Calculations on an O atom (bonded to 1 In, 2 Ga and 1 Zn; 2.63 Å from the defect) at interstitial H (charge -1; as H on metal; nearest metals Zn at 1.8 Å, In at 2.0 Å, Ga at 2.8 Å, Ga at 3.1 Å and In at 3.2 Å) in amorphous InGaZnO4 (a-InGaZnO4) with LAK on r²SCAN geometries (remark: such values missed their lab check; a learned potential made the glass; usually not the lowest form at this charge; the sign means little, as η is near 1) yield a ¹⁷O NMR quadrupolar coupling parameter C_Q of -2.98 MHz.